the reaction SiBr* + H* → HBr* + Si* on Mo(321); r2SCAN+rVV10//rev-vdW-DF2 (remark: not checked against measurements); reaction energy relative to isolated adsorbed species, without coadsorbate interactions 0.62 eV
alpha-quartz SiO2 (P3221), Al on Si's site next to a vacancy of O, charge -1, atom: Si with 3 O at 1.66 to 1.67 Å and 1 Al at 2.51 Å, 1.4 Å from the defect; HSE06 ΔSCF on r2SCAN geometries (remark: such values missed their lab check; the frozen core may make Si's shifts 10 to 20% too large); ΔBE(Si 2p) vs. defect-free bulk -2.25 eV
perovskite SrTiO$_3$ supercell of 8 formula units with 2 Ti replaced by Y and 1 O removed, relaxed to zero stress, lowest-energy configuration sampled, SG P1; PBEsol (remark: not checked against measurements); lowest Γ-point optical phonon frequency (39-atom cell, no LO-TO splitting) 50 1/cm; highest Γ-point optical phonon frequency (39-atom cell, without LO-TO splitting) 809 1/cm
HfO$_2$ (amorphous, 6.7 surface OH per nm²), surface Hf atom (bonded to 6 O, and to F of the adsorbate; 3.1 Å below the adsorbate-free surface's top heavy atom) beside intact adsorbed WF6, surface coverage 0.84 nm⁻²; PBEsol ΔSCF on r2SCAN+rVV10 geometries (remark: its lab check passed, but had no case like this; one small patch, and a learned potential made the glass; partly dissociated, with a bond stretched by over 18%; its calibration, in a metal, may not carry over; a bond of the surface opens; less sure for a transition metal in a compound); Hf 4f7/2 core-level binding energy (CLBE, from the surface's pre-adsorption vacuum level, aligned to one measured peak) 20.86 eV
a-Al$_2$O$_3$ with an OH site density of 7.2 sites/nm², reaction [C4H9O3P]H* + HfCl4 → [C4H9O3P]HfCl3* + HCl at a full inhibitor layer of butylphosphonic acid (bound by BuPO3H2 + OH* → PC4H10O3* + H2O; 5.4 per nm²), less one molecule per cell,, lateral cell area: 1.11 nm²; HSE06-D3(BJ)//r2SCAN+rVV10 (remark: not checked against measurements; one patch of a glass that a learned potential made; the reference layer relaxed to a lower form; the slab has a lower form); TS energy relative to separated reactants -0.13 eV; reaction barrier from the adsorbed state 0.72 eV
gas-phase dissociative ionization e⁻ + BMe2(OH2) → BMe2⁺ + H2O + 2 e⁻; r2SCAN-D4//ωB97X-D3(BJ) (remark: not checked against measurements); thermodynamic threshold energy at 0 K 6.34 eV
W(110) with a terrace I density of 3.5 per nm², etch step *WI3 + *I → WI4(g) (the W is an adatom, and takes I from the terrace), lateral cell area of 1.13 nm²; r2SCAN+rVV10 (remark: other bonds change too); Bader charge on the reacting I atom in the transition state -0.38 e
wurtzite GaN (P63mc), Si on Ga's site next to interstitial F, in its lowest form at each charge; r²SCAN (remark: not checked against measurements); relaxation volume in charge state 0 2.4 Å3; rate of change of formation energy with (001) in-plane biaxial tensile strain at charge 0 -44 meV/%; lowest slope of formation energy vs. tensile strain among defect orientations, uniaxial stress along [100], charge 0 -20 meV/%; maximum ∂E$_{form}$/∂ε over orientations, uniaxial tension along [100] with lateral relaxation, charge state 0 -12 meV/%
Ga(OAc)$_2$ → Ga(OAc) + OAc (gas phase); B2GP-PLYP-D3(BJ)//ωB97X-D3(BJ) (remark: not checked against measurements); bond dissociation energy D_0 2.34 eV
vacuum-separated ZrO$_2$ (001) slab containing 6 cation layers and constructed from the monoclinic structure (space group P21/c), peroxide-type oxygen adsorption on both sides, 2 O per side per 27 Å² cell; one-shot HSE06 on r2SCAN+rVV10 orbitals and geometries (remark: not checked against measurements; the k-mesh can miss a band edge); IP (average of both sides) 8.50 eV; depth of the conduction band minimum below the vacuum level, averaged over both faces 4.01 eV; calculated VBM–CBM gap (counting any surface states) 4.5 eV
elementary step Mo(NH2)(CO)2* → Mo(CO)2* + NH2* on the Mo/N termination of β-Mo2N(001); r2SCAN+rVV10//rev-vdW-DF2 (remark: this method puts whole depositions too far uphill; the surface itself rearranges); reaction energy relative to isolated adsorbed species, without coadsorbate interactions 0.34 eV
the gas-phase dissociative electron attachment e⁻ + PH(OMe) → P(OMe)⁻ + H; r2SCAN-D4//ωB97X-D3(BJ) (remark: not checked against measurements); thermodynamic threshold energy at 0 K 2.45 eV
free-standing (101) slab of tetragonal (P42/nmc) Hf$_{0.5}$Zr$_{0.5}$O$_2$ with 5 cation layers, hkl relative to a 3.6 Å × 3.6 Å × 5.2 Å cell, alternating Hf and Zr cation planes, each surface covered with 1 HCl per 45 Å² cell; r2SCAN+rVV10 (remark: not checked against measurements); surface relaxation of the metal-layer spacing d_1,2 compared with the bulk crystal (first layer outermost, mean of both surfaces) -0.2 %; surface relaxation of the metal-layer spacing d_2,3 compared with the bulk crystal (first layer outermost, mean of both surfaces) 0.0 %
pristine Cu(111) after an uptake of 4.6 F atoms nm⁻², recoil ejection of CuF from the surface, kick along the outward normal to the group CuF as a whole with ligands that it shared with its neighbours, which has 9 Cu-Cu and 2 F-Cu bonds to the surface and whose Cu lies 1.45 Å below the highest atom, 0.66 nm² cell at 0 K, one trajectory after a recoil of 5.387 eV; r2SCAN molecular dynamics (remark: may be off, as the trajectory didn't conserve energy well); rise in potential energy 155.03 fs into the simulation 4.46 eV
CH$_2$C(C)CHC adsorbed on Ru(0001) with an O precoverage of 9.8 nm⁻², simulation cell of 1.02 nm² in the surface plane; rev-vdW-DF2 (remark: the layer rearranges into a higher form than its reference, and a lower one may exist); sum of net atomic Bader charges over the adsorbate -0.67 e; change in work function due to adsorption -0.78 eV; largest harmonic frequency of the adsorbed species 3154 1/cm
B–As pair (neutral atoms, isolated), lowest state found, V(r)/(Z_1Z_2e²/4πε_0r); scalar-relativistic r2SCAN (remark: not checked against measurements); interatomic screening function at 0.1 Å separation 0.483; interatomic screening function at 0.125 Å separation 0.418; interatomic screening function at 0.15 Å separation 0.362; interatomic screening function at 0.2 Å separation 0.274; interatomic screening function at 0.25 Å separation 0.214; interatomic screening function at 0.3 Å separation 0.173
amorphous InGaZnO4 (cooled at 270 K/ps), Ga atom (bonded to 4 O at 1.79 to 1.86 Å), defect-free, quenched sample 1; r2SCAN with semicore states (remark: such values missed their lab check; a learned potential made the glass); C_Q (e²qQ/h) of ⁷¹Ga 19.7 MHz
substitutional Mg on the W site in freestanding 2H-WS$_2$ monolayer; HSE06 (remark: a lower bound, as the guest's own compounds aren't counted; not checked against measurements); formation energy of the neutral defect (W-rich, Mg from hcp Mg) 3.74 eV; formation energy of the neutral defect (S-rich, Mg from hcp Mg) 1.00 eV
Si(100)-(2×1):H with one H per dimer atom, reaction Si-H* + HfCl4 → Si-Cl* + HfHCl3, in-plane cell area 1.18 nm², pressure of the gas 10 Pa; transition-state theory on HSE06-D3(BJ)//r2SCAN+rVV10 (remark: r2SCAN+rVV10 missed its lab check on sticking probabilities); log10(r$_{net}$ / s⁻¹) per site at 150 °C, competing reactions neglected -7.8; log10(r$_{net}$ / s⁻¹) per site at 250 °C, competing reactions neglected -5.7; log10(r$_{net}$ / s⁻¹) per site at 350 °C, competing reactions neglected -4.6; log10(r$_{net}$ / s⁻¹) per site at 450 °C, competing reactions neglected -4.0
Zr-substituted anatase TiO$_2$ (1 Zr on Ti sites per 8 formula units), at zero stress; r2SCAN+rVV10 (remark: this method missed its lab check; these methods wrongly put other TiO2 phases below rutile); energy with the rutile phase taken as zero -6.5 meV per formula unit
ordered Ge$_{0.25}$Si$_{0.75}$ (P$\bar{4}$m2, #115), Ta$_{Si}$, ordered alloy, Wyckoff 2g, site coordination 2 Si + 2 Ge, d$_{avg}$ = 2.38 Å, all Δμ = 0 vs. the pure elements; r2SCAN with HSE06 band edges (remark: not checked against measurements); formation energy with the Fermi level at midgap 3.32 eV; ground-state defect charge for E$_F$ − E$_V$ = E$_g$/2 0.00 e
the reaction Co(CH2CHCH2)(CO)3(g) + 2 SiH3N(CH3)2(g) → CoSi2(s) + 2 CH3NCH2(g) + 3/2 C2H2(g) + 3 CO(g) + 5 H2(g); r2SCAN+rVV10//rev-vdW-DF2 (remark: this method missed its lab check, putting depositions too far uphill); reaction energy (electronic) 7.80 eV; Δ$_r$G at 200 °C, p$_i$ = 1 bar for every gas 1.54 eV; Δ$_r$G at 300 °C, p$_i$ = 1 bar for every gas 0.44 eV; Δ$_r$G at 400 °C, p$_i$ = 1 bar for every gas -0.67 eV
a-InGaZnO (In:Ga:Zn = 10:1:1), O atom (bonded to 3 In; 3.25 Å from the defect) at an O vacancy (charge 0; the missing O was bonded to 2 In and 1 Ga; nearest metals Ga at 1.8 Å, In at 2.1 Å, In at 2.6 Å, In at 3.1 Å and In at 3.2 Å); r²SCAN (remark: not checked against measurements; a learned potential made the glass; it may ionize in a larger cell; with the core hole its sign may differ); O 1s binding energy shift in the initial-state approximation, relative to the O mean in the pristine film -0.15 eV; O 1s binding energy shift without final-state effects, relative to the same atom in the absence of the defect 0.08 eV
wurtzite-type AlN with indium substituted on 16.7% and gadolinium on 16.7% of the cation sites, unstressed single-domain crystal, disorder represented by a single Al$_{32}$In$_8$Gd$_8$N$_{48}$ quasirandom cell; r2SCAN+rVV10 (remark: not checked against measurements); piezoelectric coefficient e$_{33}$ 1.52 C m⁻²; piezoelectric coefficient e$_{31}$ -0.63 C m⁻²; piezoelectric coefficient e$_{15}$ -0.43 C m⁻²; e31,f -1.23 C m⁻²
R3m InGaZnO$_4$ with 25% of the Ga atoms replaced by B (3.1×10²¹ cm⁻³), crystal with Ga and Zn in separate layers, periodic array of neutral dopants, at the undoped r2SCAN lattice, site symmetry 3m, no spin-orbit coupling; LAK on r2SCAN geometries (remark: not checked against measurements); energy shift on doping of the lowest component of the split conduction band minimum -0.114 eV; spectral weight of the lowest sublevel of the split CBM 81 %; doping-induced shift of the second-lowest level of the split conduction band edge 2.420 eV; fraction of conduction-band-edge spectral weight in the second lowest of the split levels 8 %
HCOOH adsorbed on the Rh(111) surface with 1.9 preadsorbed Cp ligands per nm², simulation cell of 1.57 nm² in the surface plane; rev-vdW-DF2 (remark: this method missed its lab check on clean surfaces; an adsorbed state may be short-lived); ΔE$_{ads}$ (negative for stable adsorption) -0.66 eV
Ar–Ti pair (neutral atoms, isolated), lowest electronic state identified; scalar-relativistic r2SCAN; excitation energy from the lowest to the next electron configuration found at 1.3 Å 0.02 eV; excitation energy from the lowest to the next electron configuration found at 1.4 Å 0.01 eV; excitation energy from the lowest to the next electron configuration found at 1.5 Å 0.01 eV; excitation energy from the lowest to the next electron configuration found at 1.6 Å 0.02 eV; excitation energy from the lowest to the next electron configuration found at 1.8 Å 0.03 eV; excitation energy from the lowest to the next electron configuration found at 2 Å 0.23 eV
solid Mo(C5H15N2Si)(NtBu)2Br (C5H15N2Si has SMILES CN(C)[N-][Si](C)(C)C), molecular crystal, space group P21/c, 4 formula units per primitive cell, hypothetical packing copied from the W analogue, an ordered model of a disordered crystal; PBE0-D4//rev-vdW-DF2 (remark: the same calculation in rev-vdW-DF2 missed its lab check on differences between like compounds); electronic sublimation energy (no vibrational corrections) 102.1 kJ/mol; Δ$_{sub}$H at 298 K (approximated by static Δ$_{sub}$E − 2RT) 97.2 kJ/mol; change in D4 dispersion energy on sublimation (static, gas minus crystal) 108.8 kJ/mol
hydroxylated anatase TiO$_2$(001) [4.7 terminal OH nm⁻², 3.1 OH nm⁻² → Cl], reaction OH(surface) + HCl(g) → Cl(surface) + H2O(g), lateral cell area of 1.28 nm²; RPBE//r2SCAN+rVV10 (remark: not checked against measurements); mean reaction energy between zero coverage and this coverage 0.00 eV; coverage-averaged reaction energy, 1.6 nm⁻² → this coverage 0.08 eV
TiSi$_2$ (Fddd, #70), Mg diffusing by the vacancy mechanism, on the Si sublattice, in a pair with one Si vacancy, cell setting with a < b < c; optB86b-vdW on r2SCAN geometries (remark: not checked against measurements); impurity–vacancy binding energy (positive if attractive) 0.43 eV
decomposition of adsorbed CHCHC to adsorbed CHC and adsorbed CH on the Ir(111) surface; rev-vdW-DF2 (remark: this method missed its lab check); E$_a$ from the adsorbed reactant 1.27 eV
gas-phase reaction HfI → Hf + I; ωB97M(2)//PBE0-D3(BJ) (remark: not checked against measurements; spin-orbit coupling is treated only roughly); enthalpy of bond dissociation at 298 K 309.6 kJ/mol